formula, symmetry, system, theory, remark, result
trigonal KFr2I3, "P-3m1, no. 164", P-3m1 order with 33% unlike pairs, DFT (PBEsol), -, cell volume per atom 53.2 Å^3/atom
AuCuO, P21/m, -, DFT (PBEsol), doubtful: the gap is so narrow that the bands may be crossed or inverted, theoretical band-gap energy 0.10 eV
rhombohedral Zr6CBi, "R-3, no. 148", -, DFT (LDA), -, DOS within ~0.2 eV of E_F 0.737 states/eV per atom
monoclinic C7H4BrNS, "P2_1, no. 4", at 4.5 GPa, G0W0+BSE, -, refractive index n at 589 nm with electron-hole interaction 2.166
CoMo2Ni3GeSi5, P4mm, -, DFT (r2SCAN), -, enthalpy of formation -0.23 eV/atom
CaNbVO6, Cm, +4.5% shear strain between [010] and [100], DFT (r2SCAN), -, ⟨d_NN⟩ 1.853 angstrom; minimum distance from Ca to its nearest neighbors 2.315 angstrom; longest center-to-vertex distance in the Ca coordination polyhedron 2.412 angstrom
cubic InCo7, "Fm-3m, no. 225", at 2.5 GPa, DFT (PBEsol), -, DOS within ~0.2 eV of E_F 1.535 states/eV per atom; spin polarisation near the Fermi level -74.75 %; largest atomic spin magnetic moment 1.615 Bohr magnetons
triclinic C7H5Br2NO2, "P-1, no. 2", at 1.5 GPa, HSE06+D3, -, longest center-to-vertex distance in the N coordination polyhedron 1.365 angstrom; ΔV/V -10.19 %
monoclinic InHg2AgS4, "Cm, no. 8", -, DFT (PBEsol), -, enthalpy of formation -0.28 eV/atom
monoclinic Sn4CuCo2, "C2/m, no. 12", -, PET-OMat-S (machine-learned potential), -, enthalpy of formation 0.15 eV/atom
AuVF6, R-3, +1% uniaxial strain along [0001], DFT (r2SCAN), -, cell volume per atom 13.7 Å^3/atom
tetragonal CaRu2BPb2, "P4/mmm, no. 123", -, DFT (PBEsol), -, incompressibility 104 GPa
InB5AsSb5, P3m1, -, SevenNet-l3i5 (machine-learned potential), -, lowest zone-centre optic mode frequency (negative when imaginary) 34.39 cm-1
monoclinic Ti2Si2O7, "C2/m, no. 12", on the lattice of Sc2Si2O7, DFT (PBEsol), -, ⟨d_NN⟩ 1.722 angstrom; ⟨d⟩ from the Ti site to its 6 NNs 2.097 angstrom
tetragonal Mg2K3F7, "I4/mmm, no. 139", -, DFT (r2SCAN), -, cell volume per atom 13.7 Å^3/atom
monoclinic C2ZnN2Se2, "P2_1/c, no. 14", -, HSE06+D3(BJ), -, theoretical band-gap energy 3.52 eV